Q: What does RPBE give for the TiN(001)/Rh(111) (rock-salt/fcc) heterostructure (from bottom to top, interface supercell of 11:16 surface cells, strain no more than 1.2%, close-packed rows 4° off those of the crystal before) (remark: the same calculation in r2SCAN missed its lab check; an idealized interface)?
A: The work of adhesion (between the lower TiN and the upper Rh) is 1.38 J/m².

Task: estimate the r2SCAN-D4//ωB97X-D3(BJ) result for the gas-phase silylation Ir(EtCp)(cod) + SiH4 → Ir(SiH3)(cod) + EtCpH (EtCpH: 1-ethylcyclopentadiene, cod: 1,5-cyclooctadiene) (remark: not checked against measurements).
Answer: reaction enthalpy at 298 K 188.1 kJ/mol